First-principles data

Formula	Symmetry	System	Functional	Remark	Aggregate compressional wave velocity VP [km s⁻¹]	Speed of sound (shear waves, polycrystal) [km s⁻¹]	Debye temperature (elastic) [K]	experiment
cubic ScRuCuSn	F-43m, cubic	-	PET-OMat-S (machine-learned potential)	-	4.513	1.821	240.3	-
EuZn	Pnma	on the lattice of EuAg	r2SCAN	-	2.544	1.313	142.8	-
Pd7Cd	Fm-3m	-	PBEsol	-	4.689	2.177	296.1	-
tetragonal MoCo₂Pt	P4/mmm, tetragonal	-	r2SCAN	-	5.381	2.929	414.5	-
cubic Ir₇Hg	Fm-3m, cubic	at the lattice parameters of Ir₇In	r2SCAN	-	5.088	2.771	374.6	-
cubic Sc₃BiN	Pm-3m, cubic	-	PET-OMat-S (machine-learned potential)	-	4.649	2.360	298.8	-
cubic KHgH₃	Pm-3m, cubic	-	PET-MAD-S 1.6 (machine-learned potential)	-	3.615	1.947	273.1	-
TaC	P63/mmc	started as NiAs type	r2SCAN	-	6.406	3.710	539.4	TaC (NaCl type, Fm-3m): Debye temperature = 572 K (from elastic constants)
rock-salt NpN	-	-	HSE06	doubtful	4.785	2.609	351.0	-
tetragonal MgYAu₂	P4/mmm, tetragonal	-	r2SCAN	-	3.538	1.762	215.5	-
trigonal CoRhAs₂	P-3m1, trigonal	-	r2SCAN	-	5.589	2.903	394.6	-
cubic ZrPdPb	F-43m, cubic	at the lattice parameters of TiPdPb	LDA	-	4.927	2.416	300.0	-
cubic Zn₆InO₈	Fm-3m, cubic	-	MACE-MPA-0 (machine-learned potential)	-	5.173	2.128	294.2	-
Mg6SnO8	Fm-3m	-	MACE-MPA-0 (machine-learned potential)	-	7.686	4.515	672.8	-
orthorhombic Al₄NP₂Sb	Ima2, orthorhombic	-	PET-OMAD-S (machine-learned potential)	-	6.284	3.350	416.0	-
orthorhombic Mn₂Co₃Au₃	Pmmm, orthorhombic	at the lattice parameters of Mn₂Pd₃Au₃	PBEsol	-	3.460	1.857	248.8	-
cubic UPt₄Cu	F-43m, cubic	-	PET-OMat-S (machine-learned potential)	-	4.182	2.253	288.5	-
monoclinic Sc₄TiAsTe₂	P2/m, monoclinic	-	HSE06	not the ground state	4.435	2.363	272.9	-
Cu3Au-type TiIr₃	-	pressure: 2 GPa	PET-OMAD-S (machine-learned potential)	-	5.475	3.175	435.6	-
Sc4As3P	Pm-3m	-	PBEsol	-	6.114	3.566	438.4	-
cubic LiVPtZn	F-43m, cubic	-	PET-OMat-S (machine-learned potential)	-	4.882	2.442	341.9	-
orthorhombic Pt₃Ni₃Cd₂	Pmmm, orthorhombic	-	PBEsol	-	4.419	2.122	293.4	-
Co5Hg	Cmmm	-	r2SCAN	-	4.498	2.027	294.1	-
Mn2Pd3Au3	Pmmm	-	r2SCAN	-	4.192	2.112	280.9	-
cubic Lu₄P₃Bi	Pm-3m, cubic	-	MACE-MPA-0 (machine-learned potential)	-	4.211	2.517	291.3	-
cubic Cu₃Sb	Pm-3m, cubic	-	PET-OMat-S (machine-learned potential)	-	3.949	1.358	187.7	-
orthorhombic VFeAs₂	Pmc2₁, orthorhombic	-	r2SCAN	-	5.721	3.449	462.1	-
cubic LaCr₇O₁₂	Im-3, cubic	-	MACE-MPA-0 (machine-learned potential)	-	7.642	3.951	599.7	-
Mn3Sn	Pm-3n	-	PET-OMat-S (machine-learned potential)	not the ground state	3.462	1.693	229.7	-
cubic Hf₃Pt	Pm-3n, cubic	at the lattice parameters of Ti₃Pt	SevenNet-l3i5 (machine-learned potential)	-	5.170	2.009	268.9	-
Ir7Ga	Fm-3m	-	GFN1-xTB (tight binding)	-	4.208	2.478	335.2	-
cubic CrGa₁₂	Im-3, cubic	-	SevenNet-l3i5 (machine-learned potential)	-	3.284	1.212	157.6	-